We ran SevenNet-l3i5 (machine-learned potential) on Heusler TiCo2Al (uniaxial strain ∥ [110]: +2%, transverse dimensions constant) and found that its lowest optical phonon frequency at Γ (imaginary shown as negative) is 138.1 1/cm.
We ran SevenNet-l3i5 (machine-learned potential) on ScSbO4 (space group C2/m) and found that its lowest optical phonon frequency at Γ (imaginary shown as negative) is 96.15 1/cm.
When Cd5SSe3Te (space group R3m) is calculated with HSEsol, the lowest optical phonon frequency at Γ (imaginary shown as negative) is 23.39 1/cm.
We ran r2SCAN on Y6P3TeS2 (space group C2/m, monoclinic) and found that its lowest optical phonon frequency at Γ (imaginary shown as negative) is 98.40 1/cm.
When PbTiO3 (space group R3m) (on the lattice of PbHfO3) is calculated with PBEsol, the lowest optical phonon frequency at Γ (imaginary shown as negative) is 65.53 1/cm, the average electronic part of the relative permittivity is 6.449, the orientationally averaged refractive index in the long-wavelength limit is 2.539 and the extraordinary minus ordinary refractive index is -0.336. Experimentally, unstrained PbTiO3 (P4mm) has an electronic permittivity of 6.25 and a refractive index of 2.6977 (at 589 nm).
When La3CaMg2 intermetallic (space group P4/mmm, tetragonal) is calculated with PBEsol, the lowest optical phonon frequency at Γ (imaginary shown as negative) is 58.78 1/cm, the phonon-limited in-plane resistivity ρ_ab at 300 K is 41.80 micro-ohm cm, the e-ph resistivity at 300 K (I ∥ c) is 166.5 micro-ohm cm, the λ is 0.229 and the average distance an electron travels between collisions at 300 K is 5.947 nm.
We ran PBEsol on Ga2SSe2 (space group Cm, monoclinic) and found that its lowest optical phonon frequency at Γ (imaginary shown as negative) is 43.66 1/cm.
When InAl3P3Sb (space group P3m1, trigonal) is calculated with PET-OMat-S (machine-learned potential), the lowest optical phonon frequency at Γ (imaginary shown as negative) is 41.89 1/cm.
We ran MACE-MPA-0 (machine-learned potential) on Hf5Ni intermetallic (space group P4/mmm, tetragonal) (lattice fixed to that of Hf5Pd) and found that its lowest optical phonon frequency at Γ (imaginary shown as negative) is 43.14 1/cm.
We ran PBEsol on Nb4Ti3Mo2 intermetallic (space group P-3m1, trigonal) and found that its lowest optical phonon frequency at Γ (imaginary shown as negative) is 76.49 1/cm.
We ran PET-OMat-S (machine-learned potential) on the chromium boride CrB4 (space group Immm, orthorhombic) and found that its lowest optical phonon frequency at Γ (imaginary shown as negative) is 426.3 1/cm.
We ran PET-OMat-S (machine-learned potential) on Cd4HgSe2Te3 (space group Imm2, orthorhombic) and found that its lowest optical phonon frequency at Γ (imaginary shown as negative) is 23.54 1/cm.
When La2Ge2Te (space group R-3m) is calculated with PET-OMat-S (machine-learned potential), the lowest optical phonon frequency at Γ (imaginary shown as negative) is 83.62 1/cm.
When ZrAl3 (space group Pm-3m) (at 12 GPa) is calculated with MACE-MPA-0 (machine-learned potential), the lowest optical phonon frequency at Γ (imaginary shown as negative) is 242.3 1/cm.
We ran PET-OMAD-S (machine-learned potential) on LaIrAl6 intermetallic (space group P4/mmm, tetragonal) and found that its lowest optical phonon frequency at Γ (imaginary shown as negative) is 41.53 1/cm.
We ran r2SCAN on SnGe5S2Te4 (space group Cm, monoclinic) (uniaxial strain ∥ [100]: +2%, transverse dimensions constant) and found that its lowest optical phonon frequency at Γ (imaginary shown as negative) is 21.42 1/cm.
We ran r2SCAN on FrAlS2 (space group C2/c) and found that its lowest optical phonon frequency at Γ (imaginary shown as negative) is 31.54 1/cm, its average electronic part of the relative permittivity is 3.319 and its orientationally averaged refractive index in the long-wavelength limit is 1.822.
When Zn3S2Te (space group R3m, rhombohedral) is calculated with Stillinger-Weber (force field), the lowest optical phonon frequency at Γ (imaginary shown as negative) is 68.46 1/cm.
When ZrPtGa (space group P63/mmc) (+0.75% uniaxial strain along [11-20]) is calculated with PBEsol, the lowest optical phonon frequency at Γ (imaginary shown as negative) is 62.65 1/cm.
We ran r2SCAN on NbCo2Cu intermetallic (space group Fm-3m, cubic) (lattice fixed to that of NbCo2Al) and found that its lowest optical phonon frequency at Γ (imaginary shown as negative) is 150.6 1/cm.
We ran r2SCAN on the lithium cadmium gallium sulfide LiCd2GaS4 (space group I-42m, tetragonal) and found that its lowest optical phonon frequency at Γ (imaginary shown as negative) is 67.52 1/cm, its average electronic part of the relative permittivity is 4.957, its orientationally averaged refractive index in the long-wavelength limit is 2.226 and its extraordinary minus ordinary refractive index is 0.038.
We ran PBEsol on VRh intermetallic (space group Cmmm, orthorhombic) and found that its lowest optical phonon frequency at Γ (imaginary shown as negative) is 140.3 1/cm.
We ran PET-OMAD-S (machine-learned potential) on LaPd2Ga (space group R-3m) and found that its lowest optical phonon frequency at Γ (imaginary shown as negative) is 57.45 1/cm.
When Y3Cu2Ag (space group P4/mmm) is calculated with PET-MAD-S 1.6 (machine-learned potential), the lowest optical phonon frequency at Γ (imaginary shown as negative) is 58.11 1/cm.